DFT results

At the PET-OMat-S (machine-learned potential) level, ordered Ga0.5Al0.5S in Pnma, orthorhombic shows a formation energy of -0.78 eV per atom.
At the MACE-MPA-0 (machine-learned potential) level, Ti2V2Au in I4/mmm, tetragonal shows a formation energy of -0.19 eV per atom.
At the GGA-PBEsol level, Cu2SiO3 in Cmc21, orthorhombic (remark: without LO-TO splitting) shows a highest zone-center phonon of 1152 cm⁻¹.
At the LDA level, Cd3SnSe4 in I-42m, tetragonal (lattice parameters set to Cd3ZnSe4 values) shows a calculated band gap of 0.51 eV.
According to GGA-PBEsol, NbTaV in Imma has a formation energy of 0.07 eV per atom.
According to GGA-PBEsol, ordered Cd0.6Mg0.4S0.6Se0.4 in R3m, rhombohedral (remark: doubtful) has a mean lattice thermal conductivity at 300 K of 8.133 W/(m K), a lattice thermal conductivity along the c axis at 300 K of 6.120 W/(m K) and a mean lattice thermal conductivity at 300 K with a single isotope of each element of 8.363 W/(m K).
At the MS-B86bl level, KPF6 in R-3 (remark: doubtful) shows a calculated band gap of 7.82 eV.
According to GGA-PBEsol, CdSiBi2 in I-42d, tetragonal has a lowest optical phonon at the zone centre (negative if imaginary) of 11.75 cm⁻¹.
At the HSE level, CdZn5S4Te2 in Cm, monoclinic (remark: without LO-TO splitting) shows a highest zone-center phonon of 313 cm⁻¹.
At the HSE level, Ga2Al5P4Sb3 in R3m, rhombohedral (+3% isotropic strain within the (11-20) plane) shows a volume of 25.1 Å³ per atom.
At the HSE level, CdSnTeO6 in P312 (on the lattice of CdGeTeO6) shows a mean distance to the nearest neighbour of 1.950 Å and a mean distance from the Sn site to its 6 nearest neighbours of 2.012 Å.
At the mBJ level, CrAlCl6 in R-3, rhombohedral shows an electron effective mass of 1.56 electron masses.